First-principles data

We ran r2SCAN+D4 on the (0001) surface of platinum telluride Pt3Te2 [R-3m, rhombohedral] and found that its work function is 4.61 eV.